DFT results

Compound  Symmetry  Case  Theory  Remark  Result
m-hafnium oxide  -  P_O, O site with 3 Hf ligands, mean bond length 2.08 Å, net spin moment 1 μB when the charge is 0 and 0 μB when it is -1  DD-r2SCAN  one charge is never the lowest (negative U); the host also self-traps holes; such barriers missed their lab check, and real ones can be far lower  Marcus barrier for hole capture in charge state -1 1.98 eV
Ru(0001) clean surface  -  reaction SiH3* → SiH2* + H* (further dissociation; following SiH4 → SiH3* + H*; the grafted Si is bonded to three Ru of the surface), surface cell area 1.01 nm²  r2SCAN+rVV10  not checked against measurements; other bonds change too  activation energy from the start of the reaction path 0.02 eV; activation energy of the reverse reaction 0.13 eV
clean Si(001)-(2×1)  -  neutral Al atom on Si's site, surface cell area 2.36 nm²  r2SCAN+rVV10  this method missed its lab check; may include the trapping of the dopant's carrier  energy of the atom in the outermost layer relative to the ninth layer -1.32 eV; segregation energy from the ninth to the second atomic layer, negative if favourable -0.78 eV; energy change on moving the atom from the ninth to the third layer, between dimer rows -0.53 eV; ΔE_seg (L9 → L4, trough site between dimer rows), <0 favourable -0.35 eV; energy of the atom in the sixth layer relative to the ninth layer -0.10 eV
a-Si3N4 slab terminated by NH2 (4.3 nm⁻²) and NH (4.3 nm⁻²)  -  reaction RuO4 → RuO4* (in which the surface's Si-N bond parts) at a full inhibitor layer of benzotriazole (bound by benzotriazole + NH2* → C6H4N3* + NH3; 3.4 per nm²), 1.16 nm² slab cell, gas phase at 10 Pa  transition-state theory on rev-vdW-DF2//r2SCAN+rVV10  not checked against measurements; a structure isn't fully relaxed; from a constrained structure, not a true saddle; its edge-sharing tetrahedra may be unusually reactive; one patch of a glass that a learned potential made; the final products' energy is unknown; the slab has a lower form; with estimated vibrations  log10(net TOF / s⁻¹) at 150 °C, without competing reactions -35.4; log10(net TOF / s⁻¹) at 250 °C, without competing reactions -28.5; log10(net TOF / s⁻¹) at 350 °C, without competing reactions -23.8
gas-phase reaction BH3 + HF → BH2F + H2  -  -  transition-state theory on PBE0-D3(BJ)  not checked against measurements; the barrier from the reactants' complex may be much higher  log10 k_eff (s⁻¹) per molecule at 100 Pa co-reactant pressure and 200 °C 1.1; log10 k_eff (s⁻¹) per molecule at 100 Pa co-reactant pressure and 300 °C 1.5; log10 k_eff (s⁻¹) per molecule at 100 Pa co-reactant pressure and 400 °C 1.8
alpha-Al2O3  R-3c  Au on Al's site, charge -2, atom: Al with 6 O at 1.87 to 1.96 Å, 3.2 Å from the defect  PBEsol ΔSCF on r2SCAN geometries  such values missed their lab check, which had only other elements  binding-energy shift of the Al 2p photoemission peak from its position in the defect-free material -1.20 eV
4H-SiC (P63mc) with Ge on 2.08% of the Si sites (1.0×10²¹ cm⁻³)  -  periodic array of neutral dopants, site beside 4 C (hexagonal), at the undoped r2SCAN lattice, site symmetry 3m, no spin-orbit coupling  LAK on r2SCAN geometries  not checked against measurements; another form is close in energy, and other methods may prefer it  host-band free-carrier density normalised to the dopant density 0.00
aqueous cleavage of the Si-O bond of SiH3-OSiH3 (a cluster model of hydrogen silsesquioxane) by acid hydrolysis with H3O⁺  -  3 added explicit waters, c(etchant) = 1 mol/L, along the associative path  ωB97M-V/SMD//B3LYP-D4  this method missed its lab check; probably too high, as the hydronium must stay beside the bond  G_rel of the reactant complex (RC) at 25 °C, with the infinitely separated reactants set to zero 37.9 kJ mol⁻¹; Gibbs free energy at 25 °C of adduct intermediate Int1 referenced to the infinitely separated reactants 71.2 kJ mol⁻¹; TS2 free energy referenced to the free reactants (H-transfer step, T = 25 °C) 72.2 kJ mol⁻¹; Gibbs free energy change from the separated reactants to the second intermediate, an adduct, at 25 °C 69.2 kJ mol⁻¹; Gibbs energy ΔG at 25 °C of transition state 3 (silicon–oxygen bond cleavage accompanied by hydrogen transfer) referenced to infinitely separated reactants 71.7 kJ mol⁻¹; Gibbs free energy of the product complex relative to the separated reactants at 25 °C 51.5 kJ mol⁻¹
decomposition of adsorbed CHCHCHC to adsorbed C2H2 and adsorbed CHC on Al/Rh-terminated RhAl(110)  -  -  rev-vdW-DF2  a much lower path may exist  breaking C–C bond length in the transition state 1.95 Å; ν_imag of the transition state (magnitude, slab frozen) 464 cm^-1; net atomic Bader charges summed over the adsorbate in the transition state -1.95 e; zero-point energy correction to the forward activation energy -0.11 eV
MoO2Cl2 on the (321) surface of molybdenum precovered with 7.2 CH3 species per nm²  -  1.11 nm² surface supercell  r2SCAN+rVV10//rev-vdW-DF2  the same calculation in rev-vdW-DF2 missed its lab check on clean surfaces; the layer rearranges into a higher form than its reference, and a lower one may exist; an adsorbed state may be short-lived; it may split as it lands; the search may have missed a lower arrangement of the layer  adsorption energy difference from the bare surface (positive if weaker) 2.59 eV
glassy SiO2  -  one H2O molecule, transition state at a single cell's bottleneck: centre to nearest atom of the empty glass 2.48 Å, shortest guest–glass separation H···O 1.86 Å  r2SCAN+rVV10  a learned potential made the glass; the gas only turns or shifts at the saddle; the barrier is only a lower bound for its path; one of the path's saddles is unconfirmed, so the barrier may be too low; the top is approximate, as no saddle converged  7th highest guest harmonic frequency in the frozen-host approximation 220 cm^-1; 8th highest guest harmonic frequency in the frozen-host approximation 100 cm^-1
cation–anion co-doped tetragonal ZrO2 (P42/nmc) with Ga on 3.12% of cation sites and F on 1.56% of anion sites  -  zero external stress, random alloy modelled by one Zr31GaO63F SQS  r2SCAN+rVV10  -  cell volume normalized per cation site 33.58 Å3
the gas-phase reaction Al(CH3)3 + Si(OH)3(Si(OH)3) → Al(Si(OH)3)(CH3)2 + Si(OH)3(CH3)  -  second reactant: a molecular model of an oxygen vacancy, which is an Si-Si bond; surface modeled: silica  ωB97M-V//ωB97X-D3(BJ)  another of the model's groups binds in the highest saddle, which may lie too low  Eckart tunneling coefficient of the highest-lying transition state at 100 °C 1; Eckart tunneling coefficient of the highest-lying transition state at 200 °C 1; Eckart tunneling coefficient of the highest-lying transition state at 300 °C 1; Eckart tunneling coefficient of the highest-lying transition state at 400 °C 1
hydrogenated amorphous silicon nitride (SiN:H) with 20% H (modelled as Si44N62H26)  -  reaction Si-H + HF → Si-F + H2 of one molecule with one Si-H bond, at one 1.48 Å bond picked for a low transition state, with the attacked Si bonded to H at 1.48, N at 1.69, N at 1.72 and N at 1.78 Å, and the leaving H to 1 Si  PBE0-D3(BJ) on r2SCAN+rVV10 geometries  the glass is a bond-switching model  calculated E_LUMO − E_HOMO at Γ for the starting cell without the molecule 5.73 eV; calculated HOMO–LUMO gap of the reactant-complex cell at Γ 5.88 eV; calculated E_g(Γ) at the transition state 5.82 eV; calculated zone-center band gap of the reacted supercell 5.78 eV
hydrogenated a-SiC containing 42 atom % H (Si40C44H60 supercell)  -  reaction Si-Si + HF → Si-F + H-Si of one molecule with one Si-Si bond, single representative site, bond length 2.4 Å, nearest neighbors 1 H, 1 C and 2 Si for the attacked Si and 3 C and 1 Si for the leaving Si, whose other bonds lie at 89°, 111° and 119° to the breaking bond  rev-vdW-DF2 on r2SCAN+rVV10 geometries  not checked against measurements; the glass is a bond-switching model  reactant complex energy with respect to the isolated molecule and the empty glass -0.42 eV
the gas-phase dissociative ionization e⁻ + LaMe2(OH) → LaMe2⁺ + OH + 2 e⁻  -  -  r2SCAN-D4//ωB97X-D3(BJ)  not checked against measurements  reaction threshold energy from thermochemistry at 0 K 10.32 eV
AlN(000-1) with adsorbed H  -  reaction H* + H* → H2(g) (recombinative desorption) at two neighbouring top atoms (N-H and N-H), θ(H) = 3/4, in-plane cell area 1.00 nm²  r2SCAN+rVV10  not checked against measurements; the path was followed in a higher electronic state  ΔE(ads. products), pre-desorption reaction energy 4.76 eV; desorption energy E_des (gaseous product) 0.05 eV
gas-phase dissociative ionization e⁻ + nBuSH → nBu⁺ (rearranged) + SH + 2 e⁻  -  parent molecule: 1-butanethiol  r2SCAN-D4//ωB97X-D3(BJ)  not checked against measurements  reaction threshold energy from thermochemistry at 0 K 10.00 eV
IrAl  Pm-3m  slip by [001] on (110), under 2% compressive biaxial strain in the plane  PBEsol on r2SCAN geometries  not checked against measurements; the true top may lie between two points  unstable SFE with both in-plane and out-of-plane relaxation 705 mJ/m²
gaseous RuCpH(CO)2  -  name: dicarbonyl(cyclopentadienyl)hydridoruthenium  binary-encounter-Bethe (BEB) theory on Hartree-Fock orbitals with an ωB97M-V threshold  not checked against measurements; Hartree-Fock's electronic state may differ from DFT's  maximum total ionisation cross section by electron impact 20.4 Å²; energy of the electron-impact ionisation cross-section maximum 82 eV
gas-phase dissociative ionization e⁻ + HfCl4(py) → HfCl4⁺ + pyridine + 2 e⁻  -  py: pyridine  ωB97M-V//ωB97X-D3(BJ)  not checked against measurements  reaction threshold energy from thermochemistry at 0 K 12.44 eV
gaseous PbCl  -  name: lead monochloride  ωB97M-V without VV10//ωB97X-D3(BJ)  not checked against measurements  isotropic static electronic polarizability 9.56 Å3
monoclinic (P21/c) HfO2 with Gd on 6.25% of the cation sites and F on 3.12% of the anion sites  -  stress-free, one quasi-random Hf30Gd2O62F2 cell  r2SCAN+rVV10  -  ρ 9.990 g/cm³; effective frequency of the polar lattice vibrations 339 cm^-1
an isolated pair of neutral Ti and Pt atoms  -  lowest electronic state found, relative to the separate atoms  scalar-relativistic PBE0  not checked against measurements; lacks spin-orbit coupling, which matters here  interaction energy ΔE_int at 1.6 Å 2.644 eV; interaction energy ΔE_int at 1.8 Å -2.398 eV; interaction energy ΔE_int at 2 Å -3.961 eV